LDA predicts that BeMgSi2As3P (P1) (remark: doubtful: it includes the strain energy of another functional's geometry) has a mixing energy relative to MgBeSi2As4 and MgBeSi2P4 in the I-4 structure of 2.353 meV/atom.